According to r2SCAN+rVV10, one H atom on free-standing monolayer h-BN with a four-atom hole (one N and its three neighbours) whose 6 rim atoms are replaced by O (at the transition state for passing through) has a harmonic wavenumber of the guest with the sheet held still (highest mode) of 465 cm-1, a harmonic wavenumber of the guest with the sheet held still (2nd highest mode) of 443 cm-1 and a harmonic wavenumber of the guest with the sheet held still (3rd highest mode, negative if imaginary) of -317 cm-1. According to r2SCAN+rVV10, one P atom on free-standing pristine monolayer h-BN (where it lands) (remark: within the noise) has a harmonic wavenumber of the guest with the sheet held still (highest mode) of 60 cm-1, a harmonic wavenumber of the guest with the sheet held still (2nd highest mode) of 32 cm-1 and a harmonic wavenumber of the guest with the sheet held still (3rd highest mode) of 20 cm-1. At the r2SCAN+rVV10 level, a single Br atom on free-standing nanoporous graphene (one hexagon of six C atoms removed, 6 pore-edge atoms substituted by N) (at the top of the permeation barrier) (remark: within the noise) shows a harmonic wavenumber of the guest with the sheet held still (highest mode) of 88 cm-1, a harmonic wavenumber of the guest with the sheet held still (2nd highest mode) of 60 cm-1 and a harmonic wavenumber of the guest with the sheet held still (3rd highest mode, negative if imaginary) of -28 cm-1. At the r2SCAN+rVV10 level, one HCl molecule on a freestanding h-BN monolayer with one hydrogen-passivated nanopore (a six-atom hexagon removed, 6 rim atoms, one H per rim atom) (at the top of the permeation barrier) shows a harmonic wavenumber of the guest with the sheet held still (highest mode) of 2770 cm-1, a harmonic wavenumber of the guest with the sheet held still (2nd highest mode) of 551 cm-1, a harmonic wavenumber of the guest with the sheet held still (3rd highest mode) of 382 cm-1, a harmonic wavenumber of the guest with the sheet held still (4th highest mode) of 216 cm-1 and a harmonic wavenumber of the guest with the sheet held still (5th highest mode) of 180 cm-1. According to r2SCAN+rVV10, one H2O molecule + free-standing holey graphene (six-atom ring vacancy, 6 rim atoms each decorated with a single H) (at the top of the permeation barrier) has a harmonic wavenumber of the guest with the sheet held still (highest mode) of 3848 cm-1, a harmonic wavenumber of the guest with the sheet held still (2nd highest mode) of 3736 cm-1, a harmonic wavenumber of the guest with the sheet held still (3rd highest mode) of 1583 cm-1, a harmonic wavenumber of the guest with the sheet held still (4th highest mode) of 530 cm-1, a harmonic wavenumber of the guest with the sheet held still (5th highest mode) of 453 cm-1 and a harmonic wavenumber of the guest with the sheet held still (6th highest mode) of 341 cm-1. At the r2SCAN+rVV10 level, a single He atom interacting with a perfect free-standing monolayer of 1H-WSe2 (at the top of the permeation barrier) (remark: the top may be in a higher spin state) shows a harmonic wavenumber of the guest with the sheet held still (highest mode) of 890 cm-1, a harmonic wavenumber of the guest with the sheet held still (2nd highest mode) of 667 cm-1 and an imaginary wavenumber along the path with the sheet held still of 309 cm-1. At the r2SCAN+rVV10 level, one Ne atom on free-standing graphene with a six-atom hole (one ring) (at the top of the permeation barrier) (remark: within the noise) shows a harmonic wavenumber of the guest with the sheet held still (2nd highest mode) of 88 cm-1 and an imaginary wavenumber along the path with the sheet held still of 30 cm-1. At the r2SCAN+rVV10 level, one H atom on unsupported pristine single-layer graphene (where the atom lands) shows a harmonic wavenumber of the guest with the sheet held still (highest mode) of 2630 cm-1, a harmonic wavenumber of the guest with the sheet held still (2nd highest mode) of 1114 cm-1 and a harmonic wavenumber of the guest with the sheet held still (3rd highest mode) of 1113 cm-1. According to r2SCAN+rVV10, one Ar atom on free-standing graphene with a ten-atom hole (two fused rings) whose 8 rim atoms each carry one H (at the top of the permeation barrier) (remark: within the noise) has a harmonic wavenumber of the guest with the sheet held still (2nd highest mode) of 97 cm-1 and a real wavenumber along the path with the sheet held still of 12 cm-1. At the r2SCAN+rVV10 level, an individual He atom on a suspended single-layer h-BN membrane with an isolated nitrogen monovacancy (at the saddle point for crossing the sheet, with one of the relaxed defect's two inequivalent sides defined as upper) shows a harmonic wavenumber of the guest with the sheet held still (highest mode) of 1143 cm-1, a harmonic wavenumber of the guest with the sheet held still (2nd highest mode) of 572 cm-1 and an imaginary wavenumber along the path with the sheet held still of 396 cm-1. At the r2SCAN+rVV10 level, one F atom on free-standing monolayer 1H-MoS2 with O in place of one S of the upper face (where it lands from above) shows a harmonic wavenumber of the guest with the sheet held still (highest mode) of 323 cm-1 and a harmonic wavenumber of the guest with the sheet held still (2nd highest mode) of 131 cm-1. At the r2SCAN+rVV10 level, one Br atom on free-standing monolayer h-BN with a four-atom hole (one N and its three neighbours) whose 6 rim atoms are replaced by O (at the top of the permeation barrier) (remark: within the noise) shows a harmonic wavenumber of the guest with the sheet held still (3rd highest mode, negative if imaginary) of -80 cm-1. At the r2SCAN+rVV10 level, a single He atom interacting with a perfect free-standing monolayer of 1H-MoS2 (at the top of the permeation barrier) shows a harmonic wavenumber of the guest with the sheet held still (highest mode) of 830 cm-1, a harmonic wavenumber of the guest with the sheet held still (2nd highest mode) of 703 cm-1 and a real wavenumber along the path with the sheet held still of 170 cm-1. According to r2SCAN+rVV10, an individual S atom on a suspended, defect-free hexagonal bilayer SiO2 membrane (at the top of the permeation barrier) (remark: within the noise) has a harmonic wavenumber of the guest with the sheet held still (3rd highest mode, negative if imaginary) of -64 cm-1. At the r2SCAN+rVV10 level, one O atom on free-standing monolayer h-BN with a single N vacancy (the relaxed defect's two sides differ, and one is called the upper, at the transition state for passing through) (remark: within the noise) shows a harmonic wavenumber of the guest with the sheet held still (3rd highest mode, negative if imaginary) of -81 cm-1. According to r2SCAN+rVV10, one He atom on free-standing pristine monolayer 1T-HfS2 (at the top of the permeation barrier) (remark: bonds of the sheet break open) has a harmonic wavenumber of the guest with the sheet held still (highest mode) of 756 cm-1, a harmonic wavenumber of the guest with the sheet held still (2nd highest mode) of 587 cm-1 and a real wavenumber along the path with the sheet held still of 191 cm-1. At the r2SCAN+rVV10 level, one Kr atom on free-standing monolayer h-BN with a ten-atom hole (two fused rings) whose 8 rim atoms each carry one H (the relaxed defect's two sides differ, and one is called the upper, at the transition state for passing through) (remark: within the noise) shows a harmonic wavenumber of the guest with the sheet held still (2nd highest mode) of 79 cm-1 and an imaginary wavenumber along the path with the sheet held still of 37 cm-1. At the r2SCAN+rVV10 level, one Se atom on free-standing monolayer h-BN with a single N vacancy (the relaxed defect's two sides differ, and one is called the upper, where it lands from above) shows a harmonic wavenumber of the guest with the sheet held still (highest mode) of 209 cm-1, a harmonic wavenumber of the guest with the sheet held still (2nd highest mode) of 200 cm-1 and a harmonic wavenumber of the guest with the sheet held still (3rd highest mode) of 199 cm-1. At the r2SCAN+rVV10 level, one Cl atom on free-standing monolayer h-BN with a divacancy (where it lands) shows a harmonic wavenumber of the guest with the sheet held still (highest mode) of 354 cm-1, a harmonic wavenumber of the guest with the sheet held still (2nd highest mode) of 350 cm-1 and a harmonic wavenumber of the guest with the sheet held still (3rd highest mode) of 158 cm-1. At the r2SCAN+rVV10 level, one N atom on free-standing pristine monolayer h-BN (where it lands) shows a harmonic wavenumber of the guest with the sheet held still (highest mode) of 681 cm-1, a harmonic wavenumber of the guest with the sheet held still (2nd highest mode) of 493 cm-1 and a harmonic wavenumber of the guest with the sheet held still (3rd highest mode) of 307 cm-1. At the r2SCAN+rVV10 level, one CO2 molecule on free-standing pristine hexagonal bilayer SiO2 (at the transition state for passing through) shows a harmonic wavenumber of the guest with the sheet held still (highest mode) of 2417 cm-1, a harmonic wavenumber of the guest with the sheet held still (2nd highest mode) of 1351 cm-1, a harmonic wavenumber of the guest with the sheet held still (3rd highest mode) of 631 cm-1, a harmonic wavenumber of the guest with the sheet held still (4th highest mode) of 630 cm-1, a harmonic wavenumber of the guest with the sheet held still (5th highest mode) of 259 cm-1 and a harmonic wavenumber of the guest with the sheet held still (6th highest mode) of 250 cm-1. According to r2SCAN+rVV10, one He atom on free-standing monolayer 1H-WS2 with two S vacancies, one in each face and as close as they can be (at the top of the permeation barrier) (remark: bonds of the sheet break open) has a harmonic wavenumber of the guest with the sheet held still (highest mode) of 951 cm-1 and a harmonic wavenumber of the guest with the sheet held still (2nd highest mode) of 689 cm-1.